Computed values

With LAK, we obtain for CrGaB2O6 (R-3) a maximum local spin moment of 2.875 μ_B.
Calculations on AgTbTe₂ (100) (P-42₁m, tetragonal) (3.5 Å film) with r²SCAN (remark: not the ground state) yield a maximum local spin moment of 5.831 μ_B.
With HSE, we obtain for SmRbSe₂ (11-20) (R-3m, rhombohedral) (4.3 Å film) a maximum local spin moment of 4.991 μ_B.
Calculations on an isolated sheet of DySBr (Pmmn, orthorhombic) (1 layer) with HSE06+D3(BJ) yield a maximum local spin moment of 4.925 μ_B.